| Compound | Space group | Method | Bulk modulus K [GPa] |
|---|---|---|---|
| CoRhNi$_4$Zn$_2$C$_2$ | I4/mmm, #139 | hybrid DFT (HSE06) | 222 |